## (112̄0) ordered Sn₀.₈Ge₀.₂Se₀.₂Te₀.₈ surface (space group R3m), 4.3 Å film
SevenNet-l3i5 (machine-learned potential) results
surface energy γ: 0.15 J/m^2

## (001) rock-salt lutetium monobismuthide surface, 18.4 Å film
PET-OMat-S (machine-learned potential) results
surface energy γ: 0.44 J/m^2

## (001) Fe2 Ni3 surface (space group Immm), 19.0 Å film
PET-OMat-S (machine-learned potential) results
surface energy γ: 2.45 J/m^2

## (110) L21 NbRu₂Al surface, 4.4 Å film
SevenNet-l3i5 (machine-learned potential) results
surface energy γ: 2.40 J/m^2

## (112̄0) ordered Mg₀.₅Zn₀.₅Se surface (space group P3m1), 6.1 Å film
GGA-PBE results
remark: doubtful: it includes the strain energy of another functional's geometry
surface energy γ: 0.35 J/m^2

## CdHgSTe (space group P3m1), (11-20) surface, 4.4 Å film
PET-MAD-S 1.6 (machine-learned potential) results
surface energy γ: 0.16 J/m^2

## (112̄0) ordered Mg₀.₂₅Cd₀.₂₅Zn₀.₅O surface (space group P3m1), 8.4 Å film
MACE-MPA-0 (machine-learned potential) results
surface energy γ: 0.82 J/m^2

## (001) Sb1 Zr1 surface (space group P2₁3), 8.4 Å film
r²SCAN results
remark: doubtful: it includes the strain energy of another functional's geometry
surface energy γ: 1.07 J/m^2

## IrCo2 (space group Immm), (100) surface, 5.1 Å film
revPBE results
remark: doubtful: it includes the strain energy of another functional's geometry
surface energy γ: 2.70 J/m^2

## Sc2O3 (space group R-3c), (0001) surface, 9.4 Å film
GGA-PBEsol results
surface energy γ: 1.32 J/m^2

## (112̄0) Al1 As2 Ga2 Sb1 surface (space group P3m1), 8.2 Å film
GGA-PBEsol results
surface energy γ: 0.61 J/m^2

## (010) Ge2 Mo1 Si4 W2 surface (space group C2/m), 9.1 Å film
GGA-PBEsol results
surface energy γ: 2.29 J/m^2